Simulation summary

compound & space group & theory & spectral extent of optical hyperbolicity [eV] & average interband ε₂ between 800 and 2500 nm \\
\hline
Y$_8$Rh$_3$Pt$_2$ & Cmmm, No. 65 & r2SCAN & 0.00 & 25 \\
Ba$_2$Pt$_4$GeAs$_3$ & P$\bar{4}$m2, No. 115 & r2SCAN & 0.00 & 26 \\
SrCu$_9$Ga$_4$ & I4/mcm, No. 140 & r2SCAN & 0.00 & 48 \\
BaPd$_4$BiP$_2$ & P4/mmm, No. 123 & r2SCAN & 0.00 & 23 \\
Ca$_6$Pd$_5$In & Immm, No. 71 & r2SCAN & 0.00 & 37 \\
Ca$_3$MgSc$_3$Se$_8$ & R$\bar{3}$m, No. 166 & r2SCAN & 0.00 & 0.35 \\
Li$_3$AgHg & C2/c, No. 15 & r2SCAN & 0.00 & 29 \\
CaScMg$_2$Pd$_4$ & R$\bar{3}$m, No. 166 & r2SCAN & 0.00 & 25 \\
YNi$_2$GaSi & P4/nmm, No. 129 & r2SCAN & 0.00 & 30 \\
Ca$_2$Au$_5$Zn$_4$ & Immm, No. 71 & r2SCAN & 0.00 & 45 \\
BiScS2 & R-3m & r2SCAN & 1.12 & 0.80 \\
terbium iridium germanide (TbIr2Ge2) & #129 & r2SCAN & 0.00 & 32 \\
Hf$_2$IrCu & P4/mmm, No. 123 & r2SCAN & 0.00 & 33 \\
Ca$_2$MgPd$_4$As$_3$ & P$\bar{4}$m2, No. 115 & r2SCAN & 0.00 & 31 \\
Ni5GeP & P4/mmm & r2SCAN & 0.00 & 45 \\
Cu$_3$Zn & Imm2, No. 44 & r2SCAN & 0.00 & 25 \\
Mg$_3$HfPd$_4$ & I4/mmm, No. 139 & r2SCAN & 0.00 & 23 \\
Sr$_2$IrPd$_3$Ga$_4$ & P$\bar{4}$m2, No. 115 & r2SCAN & 0.00 & 49 \\
Y$_5$PSe$_5$ & C2/m, No. 12 & r2SCAN+rVV10 & 0.00 & 3.8 \\
Ca$_4$Pt$_3$Au & P4/mmm, No. 123 & r2SCAN & 0.00 & 30 \\
ScAu$_2$Sn & Cmcm, No. 63 & r2SCAN & 0.00 & 35 \\
Y$_2$NiPd$_3$Al$_4$ & P$\bar{4}$m2, No. 115 & r2SCAN & 0.00 & 30 \\
Hf$_6$ZnIn$_2$ & P$\bar{6}$2m, No. 189 & r2SCAN & 0.00 & 23 \\
BaTl3 & Cmcm & r2SCAN & 0.00 & 38 \\